Simulation summary

Q: What does HSE06 on r²SCAN+rVV10 geometries give for a slab model of the tetragonal HfO2 (001) surface (P42/nmc, free-standing, 6 cation layers) (hkl in the 3.6 × 3.6 × 5.2 Å cell setting, NH-for-O substitution at 1 per 25 Å² on each face) (remark: this method missed its lab check; it may have no barrier to the lower form; sensitive to the arrangement of H; only metastable; the k-mesh can miss a band edge)?
A: The E_vac − E_VBM(bulk) averaged over both surfaces is 8.01 eV.

Task: estimate the TASK result for an O vacancy near the interface of amorphous Al2O3 on amorphous InGaZnO4 (0.2 Å into the amorphous InGaZnO4 from interface 1) (remark: one site in one model; the glass itself may hold the carrier; a lower structure may be missing; the same calculation in HSE06 missed its lab check).
Answer: thermodynamic transition level ε(+2/0) relative to the valence band maximum of amorphous InGaZnO4 1.76 eV